## reaction TaCl<sub>5</sub>(g) + Si<sub>2</sub>Cl<sub>6</sub>(g) → Ta(SiCl<sub>3</sub>)Cl<sub>4</sub>(g) + SiCl<sub>4</sub>(g)
ωB97X-D3(BJ) results
activation entropy at 298 K and 1 bar (from separated reactants, singlet path): -197.0 J/(mol K)
zero-point contribution to the activation enthalpy (from separated reactants, singlet path): 2.4 kJ/mol

## gas-phase reaction HfCp2Cl2 + SiH3OH → Hf(OSiH3)Cp2Cl + HCl, second reactant: a molecular model of a lone silanol, in its smallest model; surface modeled: silica
ωB97X-D3(BJ) results
activation entropy at 298 K and 1 bar (from separated reactants, singlet path): -177.3 J/(mol K)
zero-point contribution to the activation enthalpy (from separated reactants, singlet path): -3.3 kJ/mol

## gas-phase reaction SiH<sub>2</sub>Cl<sub>2</sub> + N<sub>2</sub>H<sub>4</sub> → SiHCl<sub>2</sub>NHNH<sub>2</sub> + H<sub>2</sub>
ωB97X-D3(BJ) results
activation entropy at 298 K and 1 bar (from separated reactants, singlet path): -161.0 J/(mol K)
zero-point contribution to the activation enthalpy (from separated reactants, singlet path): -7.2 kJ/mol

## reaction TaBr<sub>5</sub>(g) + SiH<sub>2</sub>Cl<sub>2</sub>(g) → Ta(SiHCl<sub>2</sub>)Br<sub>4</sub>(g) + HBr(g)
ωB97X-D3(BJ) results
activation entropy at 298 K and 1 bar (from separated reactants, singlet path): -163.6 J/(mol K)
zero-point contribution to the activation enthalpy (from separated reactants, singlet path): -5.4 kJ/mol

## gas-phase protolysis CoCp(CO)2 + CH3OH → Co(CH3O)(CO)2 + CpH
ωB97X-D3(BJ) results
activation entropy at 298 K and 1 bar (from separated reactants, triplet path): -134.5 J/(mol K)
zero-point contribution to the activation enthalpy (from separated reactants, triplet path): -16.7 kJ/mol

## gas-phase reaction Al(CH3)3 + Si(OOH)(OSiH3)3 → Al(OOSi(OSiH3)3)(CH3)2 + CH4, second reactant: a molecular model of a hydroperoxide; surface modeled: silica
ωB97X-D3(BJ) results
remark: another of the model's groups binds in the highest saddle, which may lie too low
activation entropy at 298 K and 1 bar (from separated reactants, singlet path): -219.5 J/(mol K)
zero-point contribution to the activation enthalpy (from separated reactants, singlet path): -1.0 kJ/mol

## protolysis reaction IrF<sub>6</sub>(g) + (CH<sub>3</sub>)<sub>3</sub>CNH<sub>2</sub>(g) → Ir((CH<sub>3</sub>)<sub>3</sub>CNH)F<sub>5</sub>(g) + HF(g)
ωB97X-D3(BJ) results
activation entropy at 298 K and 1 bar (from separated reactants, quartet path): -133.1 J/(mol K)
zero-point contribution to the activation enthalpy (from separated reactants, quartet path): -9.4 kJ/mol

## gas-phase protolysis Rh(C2H4)2Cp + HCOOH → Rh(C2H4)2(HCOO) + CpH
ωB97X-D3(BJ) results
activation entropy at 298 K and 1 bar (from separated reactants, singlet path): -186.1 J/(mol K)
zero-point contribution to the activation enthalpy (from separated reactants, singlet path): -9.9 kJ/mol

## gas-phase reaction Si(CH3)2(N(CH3)2)2 + Si(NH2)4 → Si(CH3)2(N(CH3)2)(NHSi(NH2)3) + HN(CH3)2, second reactant: a molecular model of an amino group; surface modeled: silicon nitride
ωB97X-D3(BJ) results
activation entropy at 298 K and 1 bar (from separated reactants, singlet path): -204.0 J/(mol K)
zero-point contribution to the activation enthalpy (from separated reactants, singlet path): 6.5 kJ/mol

## gas-phase reaction WF6 + HOSiH2OSiH2OH → W(OSiH2OSiH2OH)F5 + HF, path: proton relay through the neighboring OH; second reactant: a molecular model of a pair of neighbouring silanols; surface modeled: silica
ωB97X-D3(BJ) results
activation entropy at 298 K and 1 bar (from separated reactants, singlet path): -213.2 J/(mol K)
zero-point contribution to the activation enthalpy (from separated reactants, singlet path): 4.5 kJ/mol

## abstraction reaction Al(C<sub>2</sub>H<sub>5</sub>)<sub>3</sub> + OH → Al(C<sub>2</sub>H<sub>4</sub>)(C<sub>2</sub>H<sub>5</sub>)<sub>2</sub> + H<sub>2</sub>O in the gas phase
ωB97X-D3(BJ) results
activation entropy at 298 K and 1 bar (from separated reactants, doublet path): -155.3 J/(mol K)
zero-point contribution to the activation enthalpy (from separated reactants, doublet path): -0.6 kJ/mol

## the gas-phase silylation Zn(C2H5)2 + Si2H6 → Zn(C2H5)(SiH3) + SiH3CH2CH3
ωB97X-D3(BJ) results
activation entropy at 298 K and 1 bar (from separated reactants, singlet path): -176.5 J/(mol K)
zero-point contribution to the activation enthalpy (from separated reactants, singlet path): 7.2 kJ/mol

## gas-phase reaction Si(CH3)3(NHSi(CH3)3) + SiH(OSiH3)3 → Si(CH3)3(Si(OSiH3)3) + Si(CH3)3(NH2), second reactant: a molecular model of a hydride; surface modeled: silica
ωB97X-D3(BJ) results
activation entropy at 298 K and 1 bar (from separated reactants, singlet path): -203.6 J/(mol K)
zero-point contribution to the activation enthalpy (from separated reactants, singlet path): 11.0 kJ/mol

## gas-phase oxygen transfer RhCp + N2O → RhOCp + N2
ωB97X-D3(BJ) results
activation entropy at 298 K and 1 bar (from separated reactants, triplet path): -132.3 J/(mol K)
zero-point contribution to the activation enthalpy (from separated reactants, triplet path): -5.3 kJ/mol

## gas-phase reaction MoO<sub>2</sub>F<sub>2</sub> + HI → MoO<sub>2</sub>FI + HF
ωB97X-D3(BJ) results
activation entropy at 298 K and 1 bar (from separated reactants, singlet path): -142.7 J/(mol K)
zero-point contribution to the activation enthalpy (from separated reactants, singlet path): -0.4 kJ/mol

## oxidative addition reaction RhCl(PF3)2 + SiH2Cl2 → Rh(SiH2Cl)Cl2(PF3)2 in the gas phase
ωB97X-D3(BJ) results
activation entropy at 298 K and 1 bar (from separated reactants, singlet path): -188.8 J/(mol K)
zero-point contribution to the activation enthalpy (from separated reactants, singlet path): 2.2 kJ/mol

## the gas-phase ligand exchange Ni(CH2CHCH2)Cp + SiH2Cl2 → NiCpCl + SiH2ClCH2CHCH2
ωB97X-D3(BJ) results
remark: spin-contaminated
activation entropy at 298 K and 1 bar (from separated reactants, singlet path): -170.9 J/(mol K)
zero-point contribution to the activation enthalpy (from separated reactants, singlet path): 2.3 kJ/mol

## reaction SiCl<sub>4</sub>(g) + Si<sub>2</sub>H<sub>6</sub>(g) → SiH<sub>3</sub>SiCl<sub>3</sub>(g) + SiH<sub>3</sub>Cl(g)
ωB97X-D3(BJ) results
activation entropy at 298 K and 1 bar (from separated reactants, singlet path): -159.0 J/(mol K)
zero-point contribution to the activation enthalpy (from separated reactants, singlet path): 7.1 kJ/mol

## gas-phase abstraction Ru(PhEt)(chd) + OH → Ru(cyclo[C(CHCH3)CHCHCHCHCH])(chd) + H2O, PhEt: ethylbenzene, chd: 1,3-cyclohexadiene
ωB97X-D3(BJ) results
activation entropy at 298 K and 1 bar (from separated reactants, doublet path): -152.8 J/(mol K)
zero-point contribution to the activation enthalpy (from separated reactants, doublet path): -2.5 kJ/mol

## gas-phase protolysis Ni(CH2CHCH2)Cp + CH3OH → Ni(CH2CHCH2)(CH3O) + CpH
ωB97X-D3(BJ) results
activation entropy at 298 K and 1 bar (from separated reactants, singlet path): -162.9 J/(mol K)
zero-point contribution to the activation enthalpy (from separated reactants, singlet path): -8.2 kJ/mol

## vapor-phase conversion of SiHCl<sub>3</sub> and Zn(C<sub>2</sub>H<sub>5</sub>)<sub>2</sub> into SiHCl<sub>2</sub>CH<sub>2</sub>CH<sub>3</sub> and Zn(C<sub>2</sub>H<sub>5</sub>)Cl by exchange of ligands
ωB97X-D3(BJ) results
activation entropy at 298 K and 1 bar (from separated reactants, singlet path): -185.8 J/(mol K)
zero-point contribution to the activation enthalpy (from separated reactants, singlet path): 3.3 kJ/mol

## gas-phase reaction HfCl4 + B(OH)(OSiH3)2 → Hf(OB(OSiH3)2)Cl3 + HCl, second reactant: a molecular model of boron's hydroxyl; surface modeled: silica
ωB97X-D3(BJ) results
remark: another of the model's groups binds in the highest saddle, which may lie too low
activation entropy at 298 K and 1 bar (from separated reactants, singlet path): -178.3 J/(mol K)
zero-point contribution to the activation enthalpy (from separated reactants, singlet path): -11.0 kJ/mol

## vapor-phase conversion of Co(CH<sub>2</sub>CHCH<sub>2</sub>)(CO)<sub>3</sub> and SiH<sub>2</sub>Cl<sub>2</sub> into CoH(CO)<sub>3</sub> and SiHCl<sub>2</sub>CH<sub>2</sub>CHCH<sub>2</sub> by exchange of ligands
ωB97X-D3(BJ) results
activation entropy at 298 K and 1 bar (from separated reactants, singlet path): -176.1 J/(mol K)
zero-point contribution to the activation enthalpy (from separated reactants, singlet path): 1.2 kJ/mol

## gas-phase protolysis Ir(acac)(cod) + N2H4 → Ir(NH2NH)(cod) + Hacac, Hacac: acetylacetone (enol), acac: acetylacetonate, cod: 1,5-cyclooctadiene
ωB97X-D3(BJ) results
activation entropy at 298 K and 1 bar (from separated reactants, singlet path): -169.7 J/(mol K)
zero-point contribution to the activation enthalpy (from separated reactants, singlet path): -0.5 kJ/mol